Computed values

* L12 LuPt3 (Pm-3m): PBEsol + Boltzmann transport with electron-phonon scattering (remark: the same calculation in r2SCAN missed its lab check on Hall coefficients for a constant mean free path) ordinary weak-field Hall coefficient at 295 K (negative if electron-like) 2.78 ×10⁻¹⁰ m³/C, phonon-limited Hall mobility at 295 K 20 cm²/(V s)
* hafnium palladium silicide (HfPdSi) (Pnma, #62), r2SCAN structure, axes b < a < c: r²SCAN + Boltzmann transport with a constant relaxation time (remark: this method missed its lab check on Hall coefficients for a constant mean free path; its Fermi surface is small, so slight doping could change this greatly; the mean Hall coefficient's sign depends on the scattering that is assumed) ordinary weak-field Hall coefficient at 295 K (negative if electron-like) (field along a) -96.0 ×10⁻¹⁰ m³/C, ordinary weak-field Hall coefficient at 295 K (negative if electron-like) (field along b) 73.4 ×10⁻¹⁰ m³/C, ordinary weak-field Hall coefficient at 295 K (negative if electron-like) (field along c) 2.49 ×10⁻¹⁰ m³/C, ordinary weak-field Hall coefficient at 295 K (negative if electron-like) (averaged over directions) -6.72 ×10⁻¹⁰ m³/C
* barium platinum antimonide (BaPtSb) (P-6m2, #187), r2SCAN structure: r²SCAN with spin–orbit coupling + Boltzmann transport with a constant relaxation time (remark: the same calculation in r2SCAN missed its lab check on Hall coefficients for a constant mean free path; without dispersion, so weakly bound layers or chains may lie too far apart; so anisotropic that a polycrystal's value can lie far from the mean) ordinary weak-field Hall coefficient at 295 K (negative if electron-like) (field along a) 3.43 ×10⁻¹⁰ m³/C, ordinary weak-field Hall coefficient at 295 K (negative if electron-like) (field along c) 6.67 ×10⁻¹⁰ m³/C, ordinary weak-field Hall coefficient at 295 K (negative if electron-like) (averaged over directions) 4.51 ×10⁻¹⁰ m³/C
* intermetallic ScCu2 (I4/mmm, #139), r2SCAN structure: PBEsol + Boltzmann transport with a constant mean free path (remark: the same calculation in r2SCAN missed its lab check) ordinary weak-field Hall coefficient at 295 K (negative if electron-like) (field along a) -2.13 ×10⁻¹⁰ m³/C, ordinary weak-field Hall coefficient at 295 K (negative if electron-like) (field along c) 2.50 ×10⁻¹⁰ m³/C, ordinary weak-field Hall coefficient at 295 K (negative if electron-like) (averaged over directions) -0.587 ×10⁻¹⁰ m³/C
* B11 CuTi, r2SCAN structure: LAK + Boltzmann transport with a constant mean free path (remark: the same calculation in r2SCAN missed its lab check; a component's sign depends on the scattering that is assumed) ordinary weak-field Hall coefficient at 295 K (negative if electron-like) (field along a) 1.16 ×10⁻¹⁰ m³/C, ordinary weak-field Hall coefficient at 295 K (negative if electron-like) (field along c) 0.643 ×10⁻¹⁰ m³/C, ordinary weak-field Hall coefficient at 295 K (negative if electron-like) (averaged over directions) 0.990 ×10⁻¹⁰ m³/C
* ZrCoP (Pnma), r2SCAN structure, axes b < a < c: r²SCAN + Boltzmann transport with a constant mean free path (remark: this method missed its lab check; the bands' parts of the mean Hall coefficient nearly cancel, so unequal scattering could change even its sign) ordinary weak-field Hall coefficient at 295 K (negative if electron-like) (field along a) -141 ×10⁻¹⁰ m³/C, ordinary weak-field Hall coefficient at 295 K (negative if electron-like) (field along b) 20.8 ×10⁻¹⁰ m³/C, ordinary weak-field Hall coefficient at 295 K (negative if electron-like) (field along c) 102 ×10⁻¹⁰ m³/C, ordinary weak-field Hall coefficient at 295 K (negative if electron-like) (averaged over directions) -6.00 ×10⁻¹⁰ m³/C
* intermetallic Mg3Ni2Ga (Fd-3m, #227), r2SCAN structure: r²SCAN + Boltzmann transport with a constant mean free path (remark: this method missed its lab check; the bands' parts of the mean Hall coefficient nearly cancel, so unequal scattering could change even its sign) ordinary weak-field Hall coefficient at 295 K (negative if electron-like) -0.859 ×10⁻¹⁰ m³/C
* rhodium boride (Rh2B) (Pnma, #62), r2SCAN structure, axes b < a < c: LAK + Boltzmann transport with a constant mean free path (remark: the same calculation in r2SCAN missed its lab check; a component's sign depends on the scattering that is assumed) ordinary weak-field Hall coefficient at 295 K (negative if electron-like) (field along a) 0.341 ×10⁻¹⁰ m³/C, ordinary weak-field Hall coefficient at 295 K (negative if electron-like) (field along b) -2.58 ×10⁻¹⁰ m³/C, ordinary weak-field Hall coefficient at 295 K (negative if electron-like) (field along c) 0.799 ×10⁻¹⁰ m³/C, ordinary weak-field Hall coefficient at 295 K (negative if electron-like) (averaged over directions) -0.479 ×10⁻¹⁰ m³/C
* calcium iridium silicide (Ca3Ir4Si4) (I-43m, #217), r2SCAN structure: LAK + Boltzmann transport with a constant relaxation time (remark: the same calculation in r2SCAN missed its lab check on Hall coefficients for a constant mean free path) ordinary weak-field Hall coefficient at 295 K (negative if electron-like) -21.4 ×10⁻¹⁰ m³/C
* Au3Zn (Cmce), r2SCAN structure, axes c < b < a: r²SCAN with spin–orbit coupling + Boltzmann transport with a constant mean free path (remark: the same calculation in r2SCAN missed its lab check) ordinary weak-field Hall coefficient at 295 K (negative if electron-like) (field along a) 1.13 ×10⁻¹⁰ m³/C, ordinary weak-field Hall coefficient at 295 K (negative if electron-like) (field along b) 5.88 ×10⁻¹⁰ m³/C, ordinary weak-field Hall coefficient at 295 K (negative if electron-like) (field along c) 6.90 ×10⁻¹⁰ m³/C, ordinary weak-field Hall coefficient at 295 K (negative if electron-like) (averaged over directions) 4.64 ×10⁻¹⁰ m³/C
* intermetallic LaRh (Cmcm, #63), axes a < c < b: PBEsol + Boltzmann transport with electron-phonon scattering (remark: the same calculation in r2SCAN missed its lab check on Hall coefficients for a constant mean free path) ordinary weak-field Hall coefficient at 295 K (negative if electron-like) (field along a) -7.76 ×10⁻¹⁰ m³/C, ordinary weak-field Hall coefficient at 295 K (negative if electron-like) (field along b) 5.89 ×10⁻¹⁰ m³/C, ordinary weak-field Hall coefficient at 295 K (negative if electron-like) (field along c) -18.6 ×10⁻¹⁰ m³/C, ordinary weak-field Hall coefficient at 295 K (negative if electron-like) (averaged over directions) -6.82 ×10⁻¹⁰ m³/C, phonon-limited Hall mobility at 295 K (from the means over directions) 22 cm²/(V s)
* hafnium copper antimonide (Hf2CuSb3) (P-4m2, #115), r2SCAN structure: PBEsol + Boltzmann transport with a constant relaxation time (remark: the same calculation in r2SCAN missed its lab check on Hall coefficients for a constant mean free path; a component's sign depends on the scattering that is assumed; so anisotropic that a polycrystal's value can lie far from the mean) ordinary weak-field Hall coefficient at 295 K (negative if electron-like) (field along a) 0.928 ×10⁻¹⁰ m³/C, ordinary weak-field Hall coefficient at 295 K (negative if electron-like) (field along c) 1.14 ×10⁻¹⁰ m³/C, ordinary weak-field Hall coefficient at 295 K (negative if electron-like) (averaged over directions) 0.998 ×10⁻¹⁰ m³/C
* nickel copper antimonide (NiCuSb2) (P-3m1, #164), r2SCAN structure: LAK + Boltzmann transport with a constant relaxation time (remark: the same calculation in r2SCAN missed its lab check on Hall coefficients for a constant mean free path; the mean Hall coefficient's sign depends on the scattering that is assumed) ordinary weak-field Hall coefficient at 295 K (negative if electron-like) (field along a) 0.227 ×10⁻¹⁰ m³/C, ordinary weak-field Hall coefficient at 295 K (negative if electron-like) (field along c) 0.683 ×10⁻¹⁰ m³/C, ordinary weak-field Hall coefficient at 295 K (negative if electron-like) (averaged over directions) 0.379 ×10⁻¹⁰ m³/C
* Mo5Ge3C (P63/mcm, #193), r2SCAN structure: LAK + Boltzmann transport with a constant relaxation time (remark: the same calculation in r2SCAN missed its lab check on Hall coefficients for a constant mean free path; so anisotropic that a polycrystal's value can lie far from the mean) ordinary weak-field Hall coefficient at 295 K (negative if electron-like) (field along a) 0.471 ×10⁻¹⁰ m³/C, ordinary weak-field Hall coefficient at 295 K (negative if electron-like) (field along c) -3.80 ×10⁻¹⁰ m³/C, ordinary weak-field Hall coefficient at 295 K (negative if electron-like) (averaged over directions) -0.952 ×10⁻¹⁰ m³/C
* lanthanum rhenium silicide (LaRe2Si2) (Imma, #74), r2SCAN structure, axes a < b < c: LAK + Boltzmann transport with a constant relaxation time (remark: the same calculation in r2SCAN missed its lab check on Hall coefficients for a constant mean free path; a component's sign depends on the scattering that is assumed; so anisotropic that a polycrystal's value can lie far from the mean) ordinary weak-field Hall coefficient at 295 K (negative if electron-like) (field along a) -5.69 ×10⁻¹⁰ m³/C, ordinary weak-field Hall coefficient at 295 K (negative if electron-like) (field along b) -1.80 ×10⁻¹⁰ m³/C, ordinary weak-field Hall coefficient at 295 K (negative if electron-like) (field along c) 1.92 ×10⁻¹⁰ m³/C, ordinary weak-field Hall coefficient at 295 K (negative if electron-like) (averaged over directions) -1.85 ×10⁻¹⁰ m³/C
* titanium gold hydride (Ti3AuH3) (Pm-3n, #223), r2SCAN structure: r²SCAN + Boltzmann transport with a constant relaxation time (remark: this method missed its lab check on Hall coefficients for a constant mean free path) ordinary weak-field Hall coefficient at 295 K (negative if electron-like) 7.43 ×10⁻¹⁰ m³/C
* intermetallic KHg2 (Imma, #74), r2SCAN structure, axes a < b < c: r²SCAN with spin–orbit coupling + Boltzmann transport with a constant relaxation time (remark: the same calculation in r2SCAN missed its lab check on Hall coefficients for a constant mean free path) ordinary weak-field Hall coefficient at 295 K (negative if electron-like) (field along a) -4.09 ×10⁻¹⁰ m³/C, ordinary weak-field Hall coefficient at 295 K (negative if electron-like) (field along b) -1.97 ×10⁻¹⁰ m³/C, ordinary weak-field Hall coefficient at 295 K (negative if electron-like) (field along c) -2.39 ×10⁻¹⁰ m³/C, ordinary weak-field Hall coefficient at 295 K (negative if electron-like) (averaged over directions) -2.82 ×10⁻¹⁰ m³/C
* intermetallic Ca3Au (Pnma, #62), r2SCAN structure, axes c < a < b: LAK + Boltzmann transport with a constant mean free path (remark: the same calculation in r2SCAN missed its lab check; a component's sign depends on the scattering that is assumed) ordinary weak-field Hall coefficient at 295 K (negative if electron-like) (field along a) 1.67 ×10⁻¹⁰ m³/C, ordinary weak-field Hall coefficient at 295 K (negative if electron-like) (field along b) 3.61 ×10⁻¹⁰ m³/C, ordinary weak-field Hall coefficient at 295 K (negative if electron-like) (field along c) -0.962 ×10⁻¹⁰ m³/C, ordinary weak-field Hall coefficient at 295 K (negative if electron-like) (averaged over directions) 1.44 ×10⁻¹⁰ m³/C
* intermetallic SrGa2 (P6/mmm, #191): RPBE + Boltzmann transport with electron-phonon scattering (remark: the same calculation in r2SCAN missed its lab check on Hall coefficients for a constant mean free path; so anisotropic that a polycrystal's value can lie far from the mean) ordinary weak-field Hall coefficient at 295 K (negative if electron-like) (field along a) -7.10 ×10⁻¹⁰ m³/C, ordinary weak-field Hall coefficient at 295 K (negative if electron-like) (field along c) 11.6 ×10⁻¹⁰ m³/C, ordinary weak-field Hall coefficient at 295 K (negative if electron-like) (averaged over directions) -0.869 ×10⁻¹⁰ m³/C
* palladium mercury selenide (Pd5HgSe) (P4/mmm, #123), r2SCAN structure: r²SCAN + Boltzmann transport with a constant relaxation time (remark: this method missed its lab check on Hall coefficients for a constant mean free path; a component's sign depends on the scattering that is assumed) ordinary weak-field Hall coefficient at 295 K (negative if electron-like) (field along a) 4.57 ×10⁻¹⁰ m³/C, ordinary weak-field Hall coefficient at 295 K (negative if electron-like) (field along c) 0.739 ×10⁻¹⁰ m³/C, ordinary weak-field Hall coefficient at 295 K (negative if electron-like) (averaged over directions) 3.29 ×10⁻¹⁰ m³/C
* intermetallic Cs5Cd2Tl11 (Amm2, #38), r2SCAN structure, axes a < c < b: PBEsol + Boltzmann transport with a constant mean free path (remark: the same calculation in r2SCAN missed its lab check; so anisotropic that a polycrystal's value can lie far from the mean) ordinary weak-field Hall coefficient at 295 K (negative if electron-like) (field along a) 44.4 ×10⁻¹⁰ m³/C, ordinary weak-field Hall coefficient at 295 K (negative if electron-like) (field along b) 36.7 ×10⁻¹⁰ m³/C, ordinary weak-field Hall coefficient at 295 K (negative if electron-like) (field along c) 24.4 ×10⁻¹⁰ m³/C, ordinary weak-field Hall coefficient at 295 K (negative if electron-like) (averaged over directions) 35.2 ×10⁻¹⁰ m³/C
* AlB2-type VB2 (P6/mmm), r2SCAN structure: PBEsol + Boltzmann transport with a constant mean free path (remark: the same calculation in r2SCAN missed its lab check) ordinary weak-field Hall coefficient at 295 K (negative if electron-like) (field along a) -0.422 ×10⁻¹⁰ m³/C, ordinary weak-field Hall coefficient at 295 K (negative if electron-like) (field along c) -0.299 ×10⁻¹⁰ m³/C, ordinary weak-field Hall coefficient at 295 K (negative if electron-like) (averaged over directions) -0.381 ×10⁻¹⁰ m³/C
* AuSn2 (Pbca), r2SCAN structure, axes a < b < c: r²SCAN with spin–orbit coupling + Boltzmann transport with a constant relaxation time (remark: the same calculation in r2SCAN missed its lab check on Hall coefficients for a constant mean free path; the mean Hall coefficient's sign depends on the scattering that is assumed) ordinary weak-field Hall coefficient at 295 K (negative if electron-like) (field along a) 5.15 ×10⁻¹⁰ m³/C, ordinary weak-field Hall coefficient at 295 K (negative if electron-like) (field along b) -3.57 ×10⁻¹⁰ m³/C, ordinary weak-field Hall coefficient at 295 K (negative if electron-like) (field along c) -17.7 ×10⁻¹⁰ m³/C, ordinary weak-field Hall coefficient at 295 K (negative if electron-like) (averaged over directions) -5.38 ×10⁻¹⁰ m³/C
* zirconium copper antimonide (Zr5CuSb3) (P63/mcm, #193), r2SCAN structure: HSE06 + Boltzmann transport with a constant mean free path (remark: the same calculation in r2SCAN missed its lab check; so anisotropic that a polycrystal's value can lie far from the mean) ordinary weak-field Hall coefficient at 295 K (negative if electron-like) (field along a) 4.04 ×10⁻¹⁰ m³/C, ordinary weak-field Hall coefficient at 295 K (negative if electron-like) (field along c) -20.2 ×10⁻¹⁰ m³/C, ordinary weak-field Hall coefficient at 295 K (negative if electron-like) (averaged over directions) -4.05 ×10⁻¹⁰ m³/C
* W (Im-3m), r2SCAN structure: HSE06 + Boltzmann transport with a constant mean free path (remark: the same calculation in r2SCAN missed its lab check; the mean Hall coefficient's sign depends on the scattering that is assumed) ordinary weak-field Hall coefficient at 295 K (negative if electron-like) -0.969 ×10⁻¹⁰ m³/C
* intermetallic Ba2Bi (I4/mmm, #139), r2SCAN structure: LAK + Boltzmann transport with a constant relaxation time (remark: the same calculation in r2SCAN missed its lab check on Hall coefficients for a constant mean free path; without dispersion, so weakly bound layers or chains may lie too far apart; the mean Hall coefficient's sign depends on the scattering that is assumed; so anisotropic that a polycrystal's value can lie far from the mean) ordinary weak-field Hall coefficient at 295 K (negative if electron-like) (field along a) 15.4 ×10⁻¹⁰ m³/C, ordinary weak-field Hall coefficient at 295 K (negative if electron-like) (field along c) -3.95 ×10⁻¹⁰ m³/C, ordinary weak-field Hall coefficient at 295 K (negative if electron-like) (averaged over directions) 8.98 ×10⁻¹⁰ m³/C
* intermetallic BaPt2 (Fd-3m, #227), r2SCAN structure: LAK + Boltzmann transport with a constant relaxation time (remark: the same calculation in r2SCAN missed its lab check on Hall coefficients for a constant mean free path; the mean Hall coefficient's sign depends on the scattering that is assumed) ordinary weak-field Hall coefficient at 295 K (negative if electron-like) 3.55 ×10⁻¹⁰ m³/C
* sodium molybdenum selenide (NaMo6Se8) (R-3, #148), r2SCAN structure: PBEsol + Boltzmann transport with a constant relaxation time (remark: the same calculation in r2SCAN missed its lab check on Hall coefficients for a constant mean free path) ordinary weak-field Hall coefficient at 295 K (negative if electron-like) (field along a) 2.69 ×10⁻¹⁰ m³/C, ordinary weak-field Hall coefficient at 295 K (negative if electron-like) (field along c) -0.257 ×10⁻¹⁰ m³/C, ordinary weak-field Hall coefficient at 295 K (negative if electron-like) (averaged over directions) 1.71 ×10⁻¹⁰ m³/C
* Cr2B (I4/mcm), r2SCAN structure: r²SCAN + Boltzmann transport with a constant relaxation time (remark: this method missed its lab check on Hall coefficients for a constant mean free path; the lattice has imaginary phonons at 295 K in one or more functionals; a component's sign depends on the scattering that is assumed; so anisotropic that a polycrystal's value can lie far from the mean) ordinary weak-field Hall coefficient at 295 K (negative if electron-like) (field along a) -2.78 ×10⁻¹⁰ m³/C, ordinary weak-field Hall coefficient at 295 K (negative if electron-like) (field along c) -2.29 ×10⁻¹⁰ m³/C, ordinary weak-field Hall coefficient at 295 K (negative if electron-like) (averaged over directions) -2.62 ×10⁻¹⁰ m³/C
* intermetallic Al2NiSc (Cmcm, #63), r2SCAN structure, axes a < c < b: HSE06 + Boltzmann transport with a constant relaxation time (remark: the same calculation in r2SCAN missed its lab check on Hall coefficients for a constant mean free path; a component's sign depends on the scattering that is assumed; so anisotropic that a polycrystal's value can lie far from the mean) ordinary weak-field Hall coefficient at 295 K (negative if electron-like) (field along a) -0.193 ×10⁻¹⁰ m³/C, ordinary weak-field Hall coefficient at 295 K (negative if electron-like) (field along b) 2.27 ×10⁻¹⁰ m³/C, ordinary weak-field Hall coefficient at 295 K (negative if electron-like) (field along c) 2.36 ×10⁻¹⁰ m³/C, ordinary weak-field Hall coefficient at 295 K (negative if electron-like) (averaged over directions) 1.48 ×10⁻¹⁰ m³/C
* CrSi2-type NbGe2, r2SCAN structure: PBEsol + Boltzmann transport with a constant relaxation time (remark: the same calculation in r2SCAN missed its lab check on Hall coefficients for a constant mean free path) ordinary weak-field Hall coefficient at 295 K (negative if electron-like) (field along a) 1.86 ×10⁻¹⁰ m³/C, ordinary weak-field Hall coefficient at 295 K (negative if electron-like) (field along c) -0.231 ×10⁻¹⁰ m³/C, ordinary weak-field Hall coefficient at 295 K (negative if electron-like) (averaged over directions) 1.17 ×10⁻¹⁰ m³/C
* Pt3Ga (P4/mbm), r2SCAN structure: r²SCAN with spin–orbit coupling + Boltzmann transport with a constant relaxation time (remark: the same calculation in r2SCAN missed its lab check on Hall coefficients for a constant mean free path; the mean Hall coefficient's sign depends on the scattering that is assumed) ordinary weak-field Hall coefficient at 295 K (negative if electron-like) (field along a) 2.58 ×10⁻¹⁰ m³/C, ordinary weak-field Hall coefficient at 295 K (negative if electron-like) (field along c) 5.45 ×10⁻¹⁰ m³/C, ordinary weak-field Hall coefficient at 295 K (negative if electron-like) (averaged over directions) 3.53 ×10⁻¹⁰ m³/C